Computed values

AMSET without the carriers' screening of phonons (r²SCAN's bands fitted to HSE06's, with spin-orbit coupling) predicts that tetragonal Li₂CdGeTe₄ [I-42m] has a thermoelectric power from AMSET for 10¹⁹ holes/cm³ at 600 K of 370 uV/K, a hole POP scattering rate at 600 K (undoped crystal) of 115.8 per ps and a polar optical phonon (POP) fraction of intrinsic hole scattering at 600 K of 82 %.